DFT-r2SCAN run on TaIrSi (space group Pnma), (001) surface, 14.5 Å film finished: density of states within about 0.2 eV of the Fermi level = 0.562 states/eV per atom
HISS run on rhombohedral Cu1 La2 Si1 (space group No. 160), (112̄0)-oriented surface, 8.4 Å slab finished: density of states within about 0.2 eV of the Fermi level = 0.549 states/eV per atom
DFT-r2SCAN run on tetragonal Ni3 Ta2 (space group No. 129), (110)-oriented surface, 6.6 Å slab finished: density of states within about 0.2 eV of the Fermi level = 0.613 states/eV per atom
DFT-PBEsol run on Zr3Ti2N5 (space group I4/mmm), (001) surface, 11.1 Å film (remark: doubtful) finished: density of states within about 0.2 eV of the Fermi level = 0.440 states/eV per atom
optB88-vdW run on hexagonal Ir3 Mo1 (space group No. 194), (0001)-oriented surface, 8.7 Å slab finished: density of states within about 0.2 eV of the Fermi level = 0.827 states/eV per atom
DFT-PBEsol run on WPt2 (space group Cmcm), (001) surface, 6.8 Å film finished: density of states within about 0.2 eV of the Fermi level = 0.543 states/eV per atom
HISS run on rhombohedral Ni6 Ti7 (space group No. 166), (101̄1)-oriented surface, 4.1 Å slab finished: density of states within about 0.2 eV of the Fermi level = 0.641 states/eV per atom
DFT-PBEsol run on Co5 Ir4, (110) slab, roughly 11 Å in thickness, a {100} face of the cubic parent, outermost cobalt substituted with nickel finished: density of states within about 0.2 eV of the Fermi level = 1.353 states/eV per atom, spin polarisation near the Fermi level = -1.30 %, largest spin moment on one atom = 1.341 μB
DFT-PBEsol run on tetragonal La1 Pb1 (space group No. 141) finished: density of states within about 0.2 eV of the Fermi level = 0.706 states/eV per atom, mean Fermi velocity = 5.251 10⁵ m/s
vdW-DF run on ZrIr2Si (space group Cmcm), (001) surface, 10.3 Å film finished: density of states within about 0.2 eV of the Fermi level = 0.643 states/eV per atom
N12 run on TiRh8, (110) film, about 11 Å thick ({100} on the underlying cubic axes), with Pt for the outermost Rh finished: density of states within about 0.2 eV of the Fermi level = 1.117 states/eV per atom
r2SCAN-L run on SrAg2GaGe (space group I4mm) finished: density of states within about 0.2 eV of the Fermi level = 0.391 states/eV per atom
DFT-HSE06 run on Ta5Mo (space group C2/m), (100) surface, 19.6 Å film finished: density of states within about 0.2 eV of the Fermi level = 0.721 states/eV per atom
DFT-r2SCAN run on YFe4Sn6, (001) film, about 9 Å thick (on the ordered crystal's own axes) finished: density of states within about 0.2 eV of the Fermi level = 0.653 states/eV per atom, spin polarisation near the Fermi level = -44.12 %, largest spin moment on one atom = 2.541 μB
DFT-r2SCAN run on Sc3SiN (space group P4/mbm) finished: density of states within about 0.2 eV of the Fermi level = 0.820 states/eV per atom
vdW-DF3-opt2 run on NbRuRhAl (space group P4mm), (110) surface, 8.5 Å film finished: density of states within about 0.2 eV of the Fermi level = 0.597 states/eV per atom